Calculations on Ge2Si (space group Cmcm) with HSE06 yield a calculated energy gap of 0.68 eV.
With PBE, we obtain for ordered Ge2.5Si0.5N4 (space group R-3m) a calculated energy gap of 2.10 eV.